DFT results

- Ba₂CdH₆P₄O₁₆ in P2₁/c: r²SCAN nearest-neighbour H–O distance 1.01 Å, nearest-neighbour P–O distance 1.51 Å, nearest-neighbour Cd–O distance 2.25 Å, nearest-neighbour Ba–O distance 2.67 Å
- SrAu3Ge2 in C2/m: r²SCAN nearest-neighbour Au–Ge distance 2.51 Å, first-neighbor distance r(Ge–Ge) 2.54 Å, nearest-neighbour Sr–Au distance 3.25 Å
- AgRhMg₂ in Fm3̄m: r²SCAN C_abs/V of a small sphere in water (400–700 nm) 25 μm²/μm³, C_abs/V of a small sphere in water (700–1350 nm) 4.8 μm²/μm³
- Hf2V3Cr in R-3m: r²SCAN hafnium electric field gradient (V_zz) -1.86 ×10²¹ V/m², EFG asymmetry (Hf) 0.00, Hf quadrupolar coupling constant C_Q (absolute value) 151 MHz, frequency of the uppermost Hf NQR line 32.4 MHz, vanadium electric field gradient (V_zz) -1.34 ×10²¹ V/m², EFG asymmetry (V) 0.33